First-principles data

r2SCAN+rVV10 gives BaB2Se4 (Cc) a C11 of 48.0 GPa, a C12 of 23.2 GPa, a C13 of 25.3 GPa, a C22 of 50.2 GPa, a C23 of 23.1 GPa and a C33 of 71.6 GPa.
r2SCAN predicts that Cu2BaGeS4 (#121) (remark: elastically unstable) has a C11 of 70.8 GPa, a C12 of 84.8 GPa, a C13 of 48.4 GPa, a C33 of 63.1 GPa, a C44 of 20.6 GPa and a C66 of 32.5 GPa.
r2SCAN gives CrCuBaSe3 (#11) a C44 of 32.5 GPa, a C55 of 25.1 GPa, a C66 of 43.5 GPa, a C15 of -10.1 GPa, a C25 of -3.3 GPa and a C35 of 8.6 GPa.
r2SCAN predicts that Zn3CuHf2 (#25) has a C11 of 164 GPa, a C12 of 94.2 GPa, a C13 of 91.7 GPa, a C22 of 236 GPa, a C23 of 68.0 GPa and a C33 of 238 GPa.
r2SCAN+rVV10 gives SnNTe (#14) a C11 of 11.9 GPa, a C12 of 0.3 GPa, a C13 of 2.4 GPa, a C22 of 52.2 GPa, a C23 of 27.5 GPa and a C33 of 48.4 GPa.
r2SCAN gives Pd4ZrSc5 (#123) a C11 of 164 GPa, a C12 of 77.7 GPa, a C13 of 78.2 GPa, a C33 of 144 GPa, a C44 of 46.0 GPa and a C66 of 39.1 GPa.
r2SCAN+rVV10 predicts that BiAsTeSe2 (#160) has a C11 of 94.4 GPa, a C12 of 23.5 GPa, a C13 of 19.9 GPa, a C33 of 35.6 GPa, a C44 of 18.9 GPa and a C14 of -10.0 GPa.
r2SCAN gives Ir3Sr2O8 (#12) a C46 of 0.7 GPa.